Calculated properties

Within HSE06 ΔSCF on r2SCAN+rVV10 geometries, a surface Zn atom (bonded to 3 O, and to O of the adsorbate; level with the adsorbate-free surface's top heavy atom; Zn-O 1.90 to 1.99 Å, Zn-adsorbate O 1.98 Å) beside reacted HCOOH (split into CHO2 (on Zn) and H (on O)) on bare w-ZnO(10-10) (surface concentration Γ = 0.75 nm⁻²) (remark: its calibration, in a metal, may not carry over; other products may be lower) is found to have a core-level Zn 2p3/2 binding energy (from the vacuum level of the adsorbate-free surface, calibrated to one measured line) of 1026.18 eV.